Simulation summary

formula	symmetry	system	method	remark	result
HfZrO₄ (hafnium zirconate)	Pc, No. 7	oxygen vacancy complexed with the zirconium vacancy (V(O)–V(Zr)), O site, CN = 1 Hf + 2 Zr, ⟨d⟩ = 2.11 Å, M = 0 μB (q = -2) and 1 μB (q = -3)	DD-r²SCAN	such values missed their lab check	vertical photoionization energy (electron release from charge -3) 2.19 eV
rutile (titanium(IV) oxide)	-	oxygen vacancy (V(O)), M_tot = 0 μ_B at q = +2, M_tot = 1 μ_B at q = +1	HSE06	depends on the cell's size; such energies were too low in their lab check	vertical photoionization energy (electron release from charge +1) 1.28 eV
c-boron nitride	-	antisite nitrogen on the boron sublattice (N(B)), M_tot = 0 μ_B at q = 0, M_tot = 1 μ_B at q = -1	DD-r²SCAN	a lower electronic state was found; such values missed their lab check	vertical photoionization energy (electron release from charge -1) 3.71 eV; vertical emission energy if radiative (hole capture at charge -1) 2.97 eV
InGaZnO4	P2/m	W on In's site next to interstitial F, with its cations ordered, on the In site with 6 O neighbours at a mean 2.19 Å, net spin 0 μB at charge +2 and 1 μB at charge +1, in a metastable form at charge +1	HSE06	such energies were too low in their lab check	vertical photoionization energy (electron release from charge +1) 1.71 eV; vertical emission energy if radiative (hole capture at charge +1) 1.31 eV
hexagonal lanthanum sesquioxide	-	carbon substituting for lanthanum (C(La)), M_tot = 2 μ_B at q = -3, M_tot = 1 μ_B at q = -4	r2SCAN	the same atoms are lower as another defect; such energies were too low in their lab check	vertical photoionization energy (electron release from charge -4) 1.63 eV
zinc-blende GaP	F-43m	interstitial Ga, net spin 0 μB at charge +1 and 1 μB at charge 0	DD-r²SCAN	one charge is never the lowest (negative U); such values missed their lab check	vertical photoionization energy (electron release from charge 0) 1.32 eV; vertical emission energy if radiative (hole capture at charge 0) 1.04 eV
c-elemental silicon	-	substitutional gallium complexed with substitutional gallium (Ga(Si)–Ga(Si)), M_tot = 1 μ_B at q = -1, M_tot = 0 μ_B at q = -2	r2SCAN	the pair isn't bound at some charges; such energies were too low in their lab check	vertical photoionization energy (electron release from charge -2) 0.26 eV; vertical emission energy if radiative (hole capture at charge -2) 0.52 eV
wurtzite beryllium monoxide	-	oxygen vacancy (V(O)), total magnetic moment 1 μB for q = -3 and 0 μB for q = -4, metastable configuration at q = -3	HISS	one charge is never the lowest (negative U); the same atoms are lower as another defect; an unsure charge correction; such values missed their lab check	vertical photoionization energy (electron release from charge -4) 3.36 eV; vertical emission energy if radiative (hole capture at charge -4) 7.49 eV
zinc-blende indium monophosphide	F4̄3m, No. 216	ruthenium substituting for indium (Ru(In)), M_tot = 1 μ_B at q = 0, M_tot = 2 μ_B at q = -1	r2SCAN	one charge would lose its carrier to a band; such energies were too low in their lab check	vertical photoionization energy (electron release from charge -1) 0.09 eV; vertical emission energy if radiative (hole capture at charge -1) 0.94 eV
cubic Y2O3	Ia-3	Sn on Y's site, on the Y site with 6 O neighbours at a mean 2.28 Å, net spin 0 μB at charge +1 and 1 μB at charge 0	DD-r²SCAN	one charge is never the lowest (negative U); such values missed their lab check	vertical photoionization energy (electron release from charge 0) 3.34 eV
monoclinic ZrO2	P21/c	Ba on Zr's site, net spin 1 μB at charge +1 and 0 μB at charge 0	r2SCAN	the same atoms are lower as another defect; the host also self-traps holes; such energies were too low in their lab check	vertical photoionization energy (hole release from charge +1) 1.39 eV
monoclinic hafnium(IV) oxide	P2₁/c, No. 14	strontium substituting for hafnium complexed with lithium at an interstitial site (Sr(Hf)–Liᵢ), total magnetic moment 1 μB for q = 0 and 0 μB for q = -1, metastable configuration at q = -1	HSE06	one charge is never the lowest (negative U); the host also self-traps holes; such energies were too low in their lab check	vertical photoionization energy (hole release from charge 0) 2.64 eV
beta-trisilicon tetranitride	P6₃/m, No. 176	germanium substituting for silicon complexed with hafnium substituting for silicon (Ge(Si)–Hf(Si)), total magnetic moment 1 μB for q = -1 and 0 μB for q = -2, metastable configuration at q = -2	HISS	one charge is never the lowest (negative U); such values missed their lab check	vertical photoionization energy (electron release from charge -2) 2.62 eV; vertical emission energy if radiative (hole capture at charge -2) 4.00 eV
monoclinic gallium sesquioxide	-	selenium substituting for oxygen (Se(O)), O site, CN = 4 (Ga), d_avg = 2.01 Å, M = 1 μB (q = +5), 0 μB (q = +4)	r2SCAN	it has rearranged away from the named sites; one charge is never the lowest (negative U); an unsure charge correction; one charge would lose its carrier to a band; the host also self-traps holes; such energies were too low in their lab check	vertical photoionization energy (hole release from charge +5) 1.12 eV
4H-SiC	P63mc	Sc on Si's site next to interstitial C, on the quasi-cubic site of Si, net spin 0 μB at charge -1 and 1 μB at charge -2	r2SCAN	such energies were too low in their lab check	vertical photoionization energy (electron release from charge -2) 0.72 eV; vertical emission energy if radiative (hole capture at charge -2) 1.88 eV